Calculated properties

We ran rev-vdW-DF2 on N2 adsorbed on Rh(111) precovered with 1.3 hfac per nm² (1.57 nm² cell, hfac: hexafluoroacetylacetonate) and found that its shortest N-Rh distance (adsorbate N, surface Rh) is 1.94 angstrom and its intramolecular N–N bond length of the adsorbed species is 1.11 angstrom.